{"formula": "Ta₂CSi", "sg": "No. 166", "xc": "PBEsol", "average DOS within approximately ±0.2 eV of the Fermi level [states/eV per atom]": 0.641, "avg. Fermi velocity vF [10⁵ m/s]": 5.194}
{"formula": "WMoN₂", "sg": "No. 156", "xc": "PBEsol", "average DOS within approximately ±0.2 eV of the Fermi level [states/eV per atom]": 0.677, "avg. Fermi velocity vF [10⁵ m/s]": 3.517}
{"formula": "ScAu₂", "sg": "No. 139", "case": "on the lattice of ScCu2", "xc": "PBEsol", "average DOS within approximately ±0.2 eV of the Fermi level [states/eV per atom]": 0.286, "avg. Fermi velocity vF [10⁵ m/s]": 6.278}
{"formula": "RhCu2Al6", "sg": "C2/m", "case": "+2% uniaxial strain along [100]", "xc": "PBE", "remark": "doubtful", "average DOS within approximately ±0.2 eV of the Fermi level [states/eV per atom]": 0.269}
{"formula": "rocksalt LaP", "sg": "No. 225", "xc": "revPBE", "remark": "doubtful", "average DOS within approximately ±0.2 eV of the Fermi level [states/eV per atom]": 0.080}
{"formula": "Ta3CN2", "sg": "Amm2", "case": "-1.5% biaxial strain in the (001) plane", "xc": "PBEsol", "average DOS within approximately ±0.2 eV of the Fermi level [states/eV per atom]": 0.213}
{"formula": "LaHfN₂", "sg": "No. 123", "xc": "PBE", "average DOS within approximately ±0.2 eV of the Fermi level [states/eV per atom]": 0.256, "avg. Fermi velocity vF [10⁵ m/s]": 7.674}
{"formula": "La2In", "sg": "P63/mmc", "xc": "LDA", "average DOS within approximately ±0.2 eV of the Fermi level [states/eV per atom]": 1.611}